DFT results

| formula | symmetry | system | theory | remark | result |
|---|---|---|---|---|---|
| Ag3GeP7 | P21/m | at 600 K | r2SCAN | - | lattice thermal conductivity 1.2 W/(m K); isotopically pure lattice thermal conductivity 1.2 W/(m K); lattice thermal conductivity in 100 nm grains 0.90 W/(m K); lattice thermal diffusivity 0.56 mm²/s; isochoric heat capacity 2.08 MJ/(m³ K); heat capacity weighted anharmonic linewidth percent of frequency 4.8 |
| half-Heusler ScNiSb | - | - | r2SCAN | - | electronic permittivity 16.6; ionic permittivity 4.09; refractive index 4.07; birefringence 0.000; reflectance below the gap 0.367; electronic polarisability 11.2 Å³ per formula unit |
| BaCu9Si4 | I4/mcm | - | r2SCAN | - | highest phonon frequency 343 cm-1; mean phonon frequency 190 cm-1; Debye temperature of the mean phonon frequency 364 K; widest phonon gap 14 cm-1; zero point energy 35.3 meV/atom; isochoric specific heat at 298 K 0.393 J/(g K) |
| ordered MgTe$_{0.75}$S$_{0.25}$ | Pmm2, No. 25 | - | r2SCAN+rVV10 and r2SCAN | - | strongest Raman line 114 cm-1; strongest Raman line percent of area 22; strongest Raman line efficiency 67 ×10⁻⁹ per cm per sr; total Raman efficiency 310 ×10⁻⁹ per cm per sr; mean electronic permittivity 4.78 |
| InI | Cmcm, No. 63 | - | r2SCAN+rVV10 and r2SCAN | - | strongest infrared line 58 cm-1; strongest infrared line's intensity 113 km/mol; total infrared intensity 331 km/mol; highest polar longitudinal frequency 111 cm-1 |
| double perovskite NaHoNiWO$_{6}$ | - | - | r2SCAN+U | 4f levels left out | energy above hull 8 meV/atom; density 7.77 g/cm³; net moment without 4f moments 0.00 μB per formula unit |
| CdI2-type CoI$_{2}$ | - | - | r2SCAN+U+rVV10 and PBEsol+U | - | static dielectric constant 8.6 |
| perovskite LaLuO$_{3}$ | - | - | r2SCAN | - | percent change of axes for 1 percent of volume (a) 0.29; percent change of axes for 1 percent of volume (b) 0.43; percent change of axes for 1 percent of volume (c) 0.29 |
| Sn$_{2}$(PO$_{4}$)Cl | Ama2, No. 40 | - | r2SCAN | signs depend on the cell's orientation | piezoelectric strain coefficient (d15) 5.4 pC/N; piezoelectric strain coefficient (d24) -22.4 pC/N; piezoelectric strain coefficient (d31) 9.5 pC/N; piezoelectric strain coefficient (d32) -2.6 pC/N; piezoelectric strain coefficient (d33) -14.5 pC/N |
| Ca$_{2}$AsI | R$\bar{3}$m, No. 166 | at T = 600 K | r2SCAN+rVV10 | - | frequency below which heat is carried in 100 nm grains (50%) 61 cm-1; frequency below which heat is carried in 100 nm grains (90%) 180 cm-1 |
| MoZn$_{7}$ | Fm$\bar{3}$m, No. 225 | conduction-band electrons | HSE06 with spin–orbit coupling | - | Seebeck coefficient at 600 K (doping 1e+18 per cm³) 3 μV/K; Seebeck coefficient at 600 K (doping 1e+19 per cm³) 3 μV/K; Seebeck coefficient at 600 K (doping 1e+20 per cm³) 3 μV/K; Seebeck coefficient at 600 K (doping 1e+21 per cm³) 4 μV/K |
| PbZr3O4F6 | Fm-3m | electrons | r2SCAN with spin–orbit coupling | - | Seebeck coefficient at 900 K (doping 1e+18 per cm³) -738 μV/K; Seebeck coefficient at 900 K (doping 1e+19 per cm³) -540 μV/K; Seebeck coefficient at 900 K (doping 1e+20 per cm³) -341 μV/K; Seebeck coefficient at 900 K (doping 1e+21 per cm³) -136 μV/K |
| orthorhombic CuFe$_{2}$S$_{3}$ | - | at T = 300 K | r2SCAN | - | cubic forces at classical thermal displacements percent of harmonic 22; four phonon percent of heat carrying phonons scattering 11; tunnelling percent of conductivity 3 |
| CdSb$_{2}$ | Pna2$_{1}$, No. 33 | - | r2SCAN and r2SCAN+rVV10 | - | electronic permittivity 12.1; ionic permittivity 1.36; refractive index 3.47; birefringence 0.140; reflectance below the gap 0.306; electronic polarisability 19.9 Å³ per formula unit |
| TaRu3 | Pm-3m | - | PBEsol with spin–orbit coupling | - | superconducting temperature at other mu star (0.10) 7.2 K; superconducting temperature at other mu star (0.16) 3.9 K |
| CaLa$_{2}$F$_{8}$ | C2/m, No. 12 | - | r2SCAN | without LO-TO splitting | highest zone-center phonon frequency 423 cm⁻¹ |
| Bi$_{6}$TiV$_{2}$O$_{16}$ | C2, No. 5 | - | HSE06 | - | electronic permittivity 5.11; refractive index 2.26; birefringence 0.066; reflectance below the gap 0.149; electronic polarisability 50.2 Å³ per formula unit |
| Na$_{4}$CoTeO$_{6}$ | P2/c, No. 13 | - | r2SCAN+U | - | mean on site force constant (Na) 74 N/m; mean on site force constant (Co) 159 N/m; mean on site force constant (Te) 713 N/m; mean on site force constant (O) 195 N/m |
| MoNiP8 | P-31c | - | r2SCAN with spin–orbit coupling | The undoped crystal's own electrons and holes change the coefficient by 10 μV/K or more up to 10²¹ per cm³ at 300 K, up to 10²¹ at 600 K and up to 10²¹ at 900 K, and the second set's often at heavier doping and lower temperature too. Those values hang on the overlap, and on giving electrons and holes the same relaxation time. r2SCAN can close a real gap. HSE06 gives these bands no gap | undoped conductivity over relaxation time (a, 300 K) 28 ×10¹⁸ per Ω m s; undoped conductivity over relaxation time (a, 600 K) 36 ×10¹⁸ per Ω m s; undoped conductivity over relaxation time (a, 900 K) 47 ×10¹⁸ per Ω m s; undoped conductivity over relaxation time (c, 300 K) 59 ×10¹⁸ per Ω m s; undoped conductivity over relaxation time (c, 600 K) 71 ×10¹⁸ per Ω m s; undoped conductivity over relaxation time (c, 900 K) 81 ×10¹⁸ per Ω m s |
| Tb$_{3}$Si$_{2}$S$_{8}$I | C2/c, No. 15 | - | r2SCAN | - | highest polar longitudinal frequency 584 cm-1 |
| Ba$_{3}$GeO$_{5}$ | P$\bar{4}$3m, No. 215 | - | r2SCAN | - | volume 19.2 Å³ per atom |
| CrThS3 | Pnma | - | r2SCAN | - | energy above hull 0.0 meV/atom; cohesive energy 5.41 eV/atom; density 6.07 g/cm³; formation energy with spin-orbit coupling -1.752 eV/atom |
| hexagonal ZrO | P$\bar{6}$2m, No. 189 | holes | HSE06 with spin–orbit coupling | - | Seebeck coefficient at 900 K (doping 1e+18 per cm³) -25 μV/K; Seebeck coefficient at 900 K (doping 1e+19 per cm³) -17 μV/K; Seebeck coefficient at 900 K (doping 1e+20 per cm³) 57 μV/K; Seebeck coefficient at 900 K (doping 1e+21 per cm³) 81 μV/K |
| Sr$_{3}$Si$_{2}$P$_{4}$ | C2/c, No. 15 | - | HSE06 with spin–orbit coupling | - | undoped conductivity over relaxation time (900 K) 0.00063 ×10¹⁸ per Ω m s |
| YHfPd$_{4}$Al$_{2}$ | P$\bar{6}$m2, No. 187 | - | PBEsol with spin–orbit coupling | - | superconducting gap 0.018 meV; London penetration depth 50 nm; coherence length 4200 nm; Sommerfeld coefficient with phonon enhancement 15 mJ/(K² mol of formula units); states of both spins at Fermi level 0.59 per eV per atom; plasma energy 4.6 eV |
| MgNi2O4 | I41/a | - | r2SCAN+U | - | magnetisation 0.34 T |
| Rb2ZnI4 | P21/m | - | r2SCAN+rVV10 | has imaginary modes | most imaginary phonon frequency -7 cm-1; highest phonon frequency 198 cm-1; highest longitudinal phonon frequency at gamma 198 cm-1 |
| NdZnSbO | P4/nmm, No. 129 | conduction-band electrons | r2SCAN with spin–orbit coupling | The undoped crystal's own electrons and holes change the coefficient by 10 μV/K or more up to 10¹⁹ per cm³ at 600 K and up to 10¹⁹ at 900 K, and the second set's often at heavier doping and lower temperature too. Those values hang on the gap, and on giving electrons and holes the same relaxation time. r2SCAN usually makes a gap too narrow. In the DFT code and without spin-orbit coupling, HSE06 gives these bands a gap of 0.83 eV | highest power factor over relaxation time (300 K) 5.4 ×10¹⁰ W/(m K² s); highest power factor over relaxation time (600 K) 18 ×10¹⁰ W/(m K² s); highest power factor over relaxation time (900 K) 38 ×10¹⁰ W/(m K² s) |
| PtSiSb | Pbca | holes | r2SCAN with spin–orbit coupling | The undoped crystal's own electrons and holes change the coefficient by 10 μV/K or more up to 10¹⁸ per cm³ at 300 K, up to 10¹⁹ at 600 K and up to 10²⁰ at 900 K, and the second set's often at heavier doping and lower temperature too. Those values hang on the gap, and on giving electrons and holes the same relaxation time. HSE06 gives these bands a gap of 0.40 eV | highest power factor over relaxation time (300 K) 22 ×10¹⁰ W/(m K² s); highest power factor over relaxation time (600 K) 52 ×10¹⁰ W/(m K² s); highest power factor over relaxation time (900 K) 69 ×10¹⁰ W/(m K² s) |
| SrMg$_{2}$P$_{2}$ | P$\bar{3}$m1, No. 164 | conduction-band electrons | r2SCAN with spin–orbit coupling | - | Seebeck coefficient at 300 K (doping 1e+18 per cm³) -534 μV/K; Seebeck coefficient at 300 K (doping 1e+19 per cm³) -337 μV/K; Seebeck coefficient at 300 K (doping 1e+20 per cm³) -154 μV/K; Seebeck coefficient at 300 K (doping 1e+21 per cm³) -38 μV/K |
| LaAu$_{2}$(SO$_{4}$)$_{4}$ | C2/m, No. 12 | at T = 600 K | r2SCAN | - | lattice thermal conductivity 1.2 W/(m K); isotopically pure lattice thermal conductivity 1.2 W/(m K); lattice thermal conductivity in 100 nm grains 1.1 W/(m K); lattice thermal diffusivity 0.50 mm²/s; isochoric heat capacity 2.39 MJ/(m³ K); heat capacity weighted anharmonic linewidth percent of frequency 5.8 |
| orthorhombic BaNi$_{2}$P$_{4}$ | - | - | HSE06 with spin–orbit coupling | - | undoped Seebeck coefficient (c, 300 K) 9 μV/K; undoped Seebeck coefficient (c, 600 K) 17 μV/K; undoped Seebeck coefficient (c, 900 K) 25 μV/K |